Calculated properties

methyl-functionalized amorphous SiO2 (model of SiOCH) with 2.8 Si-CH3/nm² and 1.4 OH/nm², reaction Si(nBu)(OH)3 → C4H11O3Si* + H* (by O-H scission, opening one of the surface's Si-O bonds; Si(nBu)(OH)3 = butyltrihydroxysilane), 1.45 nm² periodic slab model by r2SCAN+rVV10 (remark: one patch of a glass that a learned potential made; the slab may have a lower form) => qB(reacting Si, TS) from Bader charge analysis 3.36 e, qB(reacting H, TS) from Bader charge analysis 0.64 e
a-Si3N4 with 4.3 NH2/nm² and 4.3 NH/nm², reaction Mo(CO)6 → MoC6O6(NH2)* (in which the surface's Si-N bond parts, with what it took from the surface in brackets) at a full inhibitor layer of acetic acid (bound by AcOH + NH2* → C2H3O2* + NH3; 4.3 per nm²), less one molecule per cell,, 1.16 nm² periodic slab model by r2SCAN+rVV10 (remark: one patch of a glass that a learned potential made; the slab has a lower form) => qB(reacting Si, TS) from Bader charge analysis 3.17 e, qB(reacting N, TS) from Bader charge analysis -1.64 e, qB(reacting C, TS) from Bader charge analysis 0.92 e, qB(reacting O, TS) from Bader charge analysis -1.30 e